Calculated properties

InGaZnO4 (amorphous, low density, 5.24 g/cm³) (defect-free quenched configuration #8) was studied in r²SCAN ΔSCF (remark: such values missed their lab check; a learned potential made the glass), where its change in the mean binding-energy difference O 1s less In 3d (relative to crystalline In2O3) equals 0.03 eV, its change in the mean binding-energy difference O 1s less Ga 2p (relative to crystalline β-Ga2O3) equals -0.27 eV and its change in the mean binding-energy difference O 1s less Zn 2p (relative to crystalline ZnO) equals -0.36 eV.